Computed values

| compound | symmetry | method | remark | result |
|---|---|---|---|---|
| MgAu2F8 | C2/m | rVV10 | without LO-TO splitting | top zone-centre optical mode 574 cm⁻¹ |
| Cl1 F1 Rb1 | I4/mmm | PET-MAD-S 1.6 (machine-learned potential) | without LO-TO splitting | top zone-centre optical mode 439 cm⁻¹ |
| Sb1 Y1 Zn6 | P4/mmm | HISS | - | density of electronic states g(E) within roughly 0.2 eV on either side of the Fermi level 0.358 states/eV per atom |
| Al2 As4 B1 Ga1 | Pmm2 | GGA-PBEsol | - | bulk modulus B 81 GPa |
| Ga2 O6 Sr3 | I4/mmm | GGA-PBEsol | - | ε(0) 17 |
| Mo1 Pt6 Zn1 | P4/mmm | GGA-PBEsol | - | density of electronic states g(E) within roughly 0.2 eV on either side of the Fermi level 0.670 states/eV per atom; G_VRH 105.7 GPa; VRH Young's modulus 280.2 GPa; elastic constant C11 377.9 GPa; elastic constant C12 212.4 GPa; elastic constant C13 214.6 GPa |
| Ca1 Se2 Sn1 | R-3m | DFT-LDA | - | calculated minimum direct band gap 0.843 eV |
| HgGeCl6 | R-3 | HSE06 hybrid DFT | - | calculated minimum direct band gap 2.462 eV |